DFT results

PtAg6 [I4/mmm, tetragonal] by EAM (force field) -> elastic constant C44 47.67 GPa, Poisson's ratio (Hill average) 0.358, longitudinal speed of sound in a polycrystal 3.657 km/s, transverse speed of sound in a polycrystal 1.720 km/s, elastic Debye temperature 226.2 K
Hf2Sn2C3O [R-3m, rhombohedral], at 15 GPa by PET-OMAD-S (machine-learned potential) -> elastic constant C44 103.4 GPa, Poisson's ratio (Hill average) 0.281, longitudinal speed of sound in a polycrystal 5.974 km/s, transverse speed of sound in a polycrystal 3.297 km/s, elastic Debye temperature 477.2 K
V5Mo4 [P-3m1, trigonal] by PET-OMat-S (machine-learned potential) -> elastic constant C44 66.68 GPa, Poisson's ratio (Hill average) 0.404, longitudinal speed of sound in a polycrystal 5.726 km/s, transverse speed of sound in a polycrystal 2.294 km/s, elastic Debye temperature 318.0 K
Ni3Zn2Sn [P-3m1, trigonal] by PET-OMat-S (machine-learned potential) -> elastic constant C44 29.37 GPa, Poisson's ratio (Hill average) 0.406, longitudinal speed of sound in a polycrystal 4.403 km/s, transverse speed of sound in a polycrystal 1.748 km/s, elastic Debye temperature 248.8 K
Co6AlGaSi4 [P6/mmm, hexagonal] by PET-OMat-S (machine-learned potential) -> elastic constant C44 95.40 GPa, Poisson's ratio (Hill average) 0.234, longitudinal speed of sound in a polycrystal 7.130 km/s, transverse speed of sound in a polycrystal 4.199 km/s, elastic Debye temperature 590.1 K
Sc5GaP6 [P4/mmm, tetragonal] by PET-OMAD-S (machine-learned potential) -> elastic constant C44 23.91 GPa, Poisson's ratio (Hill average) 0.289, longitudinal speed of sound in a polycrystal 6.530 km/s, transverse speed of sound in a polycrystal 3.558 km/s, elastic Debye temperature 450.9 K
Ca2GeO4 [I4/mmm, tetragonal], at 16 GPa by PET-MAD-S 1.6 (machine-learned potential) -> elastic constant C44 79.49 GPa, Poisson's ratio (Hill average) 0.293, longitudinal speed of sound in a polycrystal 8.635 km/s, transverse speed of sound in a polycrystal 4.674 km/s, elastic Debye temperature 704.6 K
Ca2Ni3CuSnSi [P3m1, trigonal], on the lattice of Ca2Ni3CuSiGe by MACE-MPA-0 (machine-learned potential) -> elastic constant C44 23.36 GPa, Poisson's ratio (Hill average) 0.283, longitudinal speed of sound in a polycrystal 4.564 km/s, transverse speed of sound in a polycrystal 2.512 km/s, elastic Debye temperature 319.3 K
Ti2Ni3Si4 [P-3m1, trigonal] by MACE-MPA-0 (machine-learned potential) -> elastic constant C44 33.30 GPa, Poisson's ratio (Hill average) 0.359, longitudinal speed of sound in a polycrystal 6.153 km/s, transverse speed of sound in a polycrystal 2.884 km/s, elastic Debye temperature 398.1 K
CuTlS2 [P-4m2, tetragonal] by WC -> elastic constant C44 26.79 GPa, Poisson's ratio (Hill average) 0.356, longitudinal speed of sound in a polycrystal 3.832 km/s, transverse speed of sound in a polycrystal 1.813 km/s, elastic Debye temperature 215.8 K
Mn4Co3Pd [P4/mmm] by PET-OMat-S (machine-learned potential) -> elastic constant C44 101.0 GPa, Poisson's ratio (Hill average) 0.328, longitudinal speed of sound in a polycrystal 5.946 km/s, transverse speed of sound in a polycrystal 3.007 km/s, elastic Debye temperature 432.2 K
PbTiAs2O8 [P-3, trigonal] by MACE-MPA-0 (machine-learned potential) -> elastic constant C44 17.21 GPa, Poisson's ratio (Hill average) 0.347, longitudinal speed of sound in a polycrystal 3.514 km/s, transverse speed of sound in a polycrystal 1.699 km/s, elastic Debye temperature 234.9 K
Cu2CdSe4 [I41/a, tetragonal] by SevenNet-l3i5 (machine-learned potential) (remark: doubtful: it relaxed to a cell whose proportions differ from the given one's by over 8%) -> elastic constant C44 2.62 GPa, Poisson's ratio (Hill average) 0.424, longitudinal speed of sound in a polycrystal 3.014 km/s, transverse speed of sound in a polycrystal 1.097 km/s, elastic Debye temperature 132.3 K
Cd3LaZr2 [P4/mmm, tetragonal] by SevenNet-l3i5 (machine-learned potential) (remark: doubtful: it relaxed to a cell whose proportions differ from the given one's by over 8%) -> elastic constant C44 40.77 GPa, Poisson's ratio (Hill average) 0.349, longitudinal speed of sound in a polycrystal 3.619 km/s, transverse speed of sound in a polycrystal 1.744 km/s, elastic Debye temperature 202.4 K
Sc6Ni2Ga3Sn [I4mm] by MACE-MPA-0 (machine-learned potential) -> elastic constant C44 42.94 GPa, Poisson's ratio (Hill average) 0.344, longitudinal speed of sound in a polycrystal 4.702 km/s, transverse speed of sound in a polycrystal 2.291 km/s, elastic Debye temperature 289.0 K
ZrPd5Ag2 [I4/mmm, tetragonal] by MACE-MPA-0 (machine-learned potential) -> elastic constant C44 64.12 GPa, Poisson's ratio (Hill average) 0.326, longitudinal speed of sound in a polycrystal 4.312 km/s, transverse speed of sound in a polycrystal 2.189 km/s, elastic Debye temperature 286.3 K